Task: estimate the Boltzmann equation in r2SCAN result for GdYH2O2 in Pmc21.
Answer: Wigner coherence term as a fraction of the total lattice thermal conductivity at 300 K (r2SCAN, Boltzmann transport) 1.18 % and average relative linewidth ⟨Γ/ω⟩ at 300 K from the r2SCAN phonon Boltzmann equation 1.61 %

Task: estimate the Boltzmann equation in r2SCAN+rVV10 result for Bi2AlCs3 in P21/c.
Answer: Wigner coherence term as a fraction of the total lattice thermal conductivity at 300 K (r2SCAN, Boltzmann transport) 57.70 %, ratio of largest to smallest principal lattice thermal conductivity at 300 K from the phonon Boltzmann equation at the r²SCAN level 1.23, worst-direction phonon thermal conductivity k_ph at 300 K (Boltzmann transport, r2SCAN) 0.16 W/m-K, average relative linewidth ⟨Γ/ω⟩ at 300 K from the r2SCAN phonon Boltzmann equation 6.38 % and r²SCAN+rVV10 κ_l,avg at T = 300 K 0.17 W/m-K